When Cu2InAlO4 (Imm2) (-2% biaxial strain in the (100) plane) is calculated with PBEsol, the lattice constant a is 3.115 Å, the lattice constant b is 22.30 Å, the lattice constant c is 5.310 Å, the density is 5.995 g/cm³, the mean distance to the nearest neighbour is 1.856 Å and the shortest distance from In to its first shell of neighbours is 2.129 Å.
When Mn₄Co₄Si₃Sn (Pm) is calculated with PBE, the lattice constant a is 5.800 Å, the lattice constant b is 3.752 Å, the lattice constant c is 7.100 Å and the β of the conventional cell is 92.30 °.